Within r²SCAN+rVV10, SnPBr (space group P3m1) (remark: without LO-TO splitting) is found to have a top zone-centre optical mode of 316 1/cm.

Within PBEsol, AgH (space group P63mc) (remark: without LO-TO splitting) is found to have a top zone-centre optical mode of 1010 1/cm.

Within PBE, NiAs-type AlP (-0.5% isotropic strain within the (0001) plane) (remark: without LO-TO splitting) is found to have a top zone-centre optical mode of 424 1/cm.

Within PBE, Al2GaN2As (space group Imm2) (remark: without LO-TO splitting) is found to have a top zone-centre optical mode of 642 1/cm.

Within PET-OMAD-S (machine-learned potential), GaIn2Sc3N6 (space group P3m1) (remark: without LO-TO splitting) is found to have a top zone-centre optical mode of 639 1/cm.

Within PET-OMAD-S+D3(BJ) (machine-learned potential), InAl3Sb2As2 (space group C2) (remark: without LO-TO splitting) is found to have a top zone-centre optical mode of 358 1/cm.

Sn3BrI5 (space group P3m1) was studied in rVV10 (remark: without LO-TO splitting), where its top zone-centre optical mode equals 146 1/cm.

MgBaS2 (space group R-3m) was studied in PW91 (remark: without LO-TO splitting), where its top zone-centre optical mode equals 257 1/cm.

Mn3CoCu2Al6 (space group P4/mmm) was studied in SevenNet-0 (machine-learned potential) (remark: without LO-TO splitting), where its top zone-centre optical mode equals 359 1/cm.

ScAlN2 (space group P3m1) (-3.6% uniaxial strain along [11-20]) was studied in PBEsol (remark: without LO-TO splitting), where its top zone-centre optical mode equals 678 1/cm.

Within PBEsol, WC-type MoN (remark: without LO-TO splitting) is found to have a top zone-centre optical mode of 510 1/cm.

CsCl-type HgLa (+1.5% isotropic strain within the (001) plane) was studied in CHGNet 0.3.0 (machine-learned potential) (remark: without LO-TO splitting), where its top zone-centre optical mode equals 64 1/cm.

ordered Ge0.75Si0.25 (space group P3m1) (+2.4% isotropic strain within the (0001) plane) was studied in rev-vdW-DF2 (remark: without LO-TO splitting), where its top zone-centre optical mode equals 357 1/cm.

Within MACE-MPA-0+D3(BJ) (machine-learned potential), SnTi2PbO6 (space group P4/mmm) (remark: without LO-TO splitting) is found to have a top zone-centre optical mode of 670 1/cm.

MgZnO2 (space group Pmc21) (-0.8% uniaxial strain along [100]) was studied in PBEsol (remark: without LO-TO splitting), where its top zone-centre optical mode equals 549 1/cm.

Within PBE, CsO3Cl (space group R3m) (+1.5% biaxial strain in the (11-20) plane, other dimensions held) (remark: without LO-TO splitting) is found to have a top zone-centre optical mode of 877 1/cm.